DFT results

DFT (PBEsol) gives a 2D sheet of Zr2Se3S (+3% biaxial strain in its plane) (remark: doubtful) an ionization energy of 5.9 eV.

PW91 predicts that Cd2AsCl (P3m1) (-1.2% biaxial strain in the (0001) plane) has a volume of 30 Å³/atom.